DFT results

a-InGaZnO4 (cooling rate 270 K/ps), In atom (bonded to 5 O at 2.10 to 2.23 Å), defect-free, quenched sample 4 by r²SCAN with semicore states (remark: such values missed their lab check, which had only other elements; a learned potential made the glass) → ¹¹⁵In NMR quadrupolar coupling parameter C_Q -62 MHz